Calculated properties

## La3YSb4 in Cmmm, No. 65
vdW-DF2 results
formation energy from the elements: -1.25 eV/atom

## TiPt4Al3 in I4/mmm
DFT-r2SCAN results
formation energy from the elements: -1.00 eV/atom

## HfNbSi2C4 in P3m1, No. 156
rMS-RPBEl results
formation energy from the elements: -0.02 eV/atom

## Si2STeSe2 in Cm
rVV10 results
formation energy from the elements: -0.33 eV/atom

## PtGeSi in P4/nmm, No. 129
DFT-PBEsol results
formation energy from the elements: -0.44 eV/atom

## Cu2ZnIn2Se3S2 in Cm
SevenNet-0 (machine-learned potential) results
formation energy from the elements: -0.51 eV/atom

## ScSbFe2O6 in R3, No. 146
DFT (LDA) results
remark: not the ground state; doubtful: it includes the strain energy of another functional's geometry
formation energy from the elements: -1.91 eV/atom

## MnPd2Sn in Fm-3m
MACE-MPA-0 (machine-learned potential) results
formation energy from the elements: -0.43 eV/atom

## AuSbS2 in Cm, No. 8
rev-vdW-DF2 results
formation energy from the elements: -0.01 eV/atom

## ordered Sn0.5Ge2.5Pb in Cmm2, No. 35
DFT-HSE06 results
formation energy from the elements: 0.19 eV/atom

## LaMg in Cmcm, No. 63
MACE-MPA-0 (machine-learned potential) results
remark: doubtful: it relaxed to a cell whose proportions differ from the given one's by over 8%
formation energy from the elements: 0.05 eV/atom
experiment: LaMg (Pm-3m): formation enthalpy = -24.3 kJ/mol, or -0.126 eV/atom (298 K)

## Rb2NaLiBr4 in P4mm, No. 99
PET-MAD-S 1.6 (machine-learned potential) results
formation energy from the elements: -1.94 eV/atom

## SnGeSTe in R3m, No. 160
AM05 results
remark: doubtful: it includes the strain energy of another functional's geometry
formation energy from the elements: -0.21 eV/atom

## Nb3N in R-3c, No. 167
PET-MAD-S 1.6 (machine-learned potential) results
formation energy from the elements: -0.71 eV/atom

## WTi2C3 in Cm, No. 8
BEEF-vdW results
remark: doubtful: it includes the strain energy of another functional's geometry
formation energy from the elements: -0.16 eV/atom

## ordered Ge0.6Si0.4 in R-3m, No. 166
PET-OMat-S (machine-learned potential) results
formation energy from the elements: 0.02 eV/atom